Calculated properties

## low cristobalite (SiO2)
r²SCAN results
remark: doubtful: it includes the strain energy of another functional's geometry
ΔE relative to C2221: -2.89 meV/atom